At the PBEsol level, the (11-20) facet of Ag6Cu intermetallic (space group R-3m, No. 166) (slab thickness = 5.7 Å) shows an electronic density of states near the Fermi level (within about 0.2 eV) of 0.353 states/eV per atom.
At the r2SCAN level, vanadium substituting for Mo (site 6 of 7) in Ti3Mo13 intermetallic (space group Amm2, No. 38) (1 out of 26) shows a substitution energy E_sub of -0.02 eV.